With revPBE, we obtain for ordered InP0.5Sb0.5 (No. 123) a density of states within about 0.2 eV of the Fermi level of 0.574 states/eV per atom and a mean Fermi velocity of 7.313 10⁵ m/s. With DFT (PBE), we obtain for MnPtNi6 (P4/mmm) (at 10 GPa) a density of states within about 0.2 eV of the Fermi level of 1.490 states/eV per atom, a spin polarisation near the Fermi level of -37.15 % and a largest spin moment on one atom of 3.142 μB. Calculations on SnNbMoSe6 (tin niobium molybdenum selenide) (No. 156) with rev-vdW-DF2 yield a density of states within about 0.2 eV of the Fermi level of 0.426 states/eV per atom. Calculations on AlSb (aluminum antimonide) (No. 63) with r2SCAN+D3(BJ) yield a density of states within about 0.2 eV of the Fermi level of 0.362 states/eV per atom. With r2SCAN meta-GGA, we obtain for Cu3HgC (copper mercury carbide) (No. 221) (+1.2% biaxial strain in the (001) plane) (remark: doubtful) a density of states within about 0.2 eV of the Fermi level of 0.292 states/eV per atom. Calculations on HfZr4CN4 (R3m) (+3% biaxial strain in the (0001) plane, other dimensions held) with vdW-DF2 yield a density of states within about 0.2 eV of the Fermi level of 0.331 states/eV per atom. Calculations on HgPbSeTe (No. 123) (at 2 GPa) with SCAN yield a density of states within about 0.2 eV of the Fermi level of 0.256 states/eV per atom and a mean Fermi velocity of 7.350 10⁵ m/s. With DFT (PBE), we obtain for BaCrSb2 (barium chromium antimonide) (No. 139) (+2.4% uniaxial strain along [100]) a density of states within about 0.2 eV of the Fermi level of 0.787 states/eV per atom, a largest spin moment on one atom of 3.295 μB, an energy relative to the unstrained cell of 2.061 meV/atom and a uniaxial stress, positive in tension of 0.959 GPa. With DFT (PBE), we obtain for hexagonal close-packed Tc a density of states within about 0.2 eV of the Fermi level of 1.055 states/eV per atom and a mean Fermi velocity of 5.121 10⁵ m/s. With DFT (PBEsol), we obtain for CNb2Pb (No. 194) a density of states within about 0.2 eV of the Fermi level of 0.427 states/eV per atom, a shear modulus (Hill average) of 80.03 GPa, a Young's modulus (Hill average) of 206.1 GPa, an elastic constant C11 of 270.8 GPa, an elastic constant C12 of 100.1 GPa and an elastic constant C13 of 118.5 GPa. Calculations on VNiSi (vanadium nickel silicide) (No. 216) with DFT-LDA yield a density of states within about 0.2 eV of the Fermi level of 1.392 states/eV per atom, a mean Fermi velocity of 1.453 10⁵ m/s, a spin polarisation near the Fermi level of 70.62 % and a largest spin moment on one atom of 0.616 μB. With LAK, we obtain for C2N3Nb2Ti3 (No. 44) a density of states within about 0.2 eV of the Fermi level of 0.393 states/eV per atom.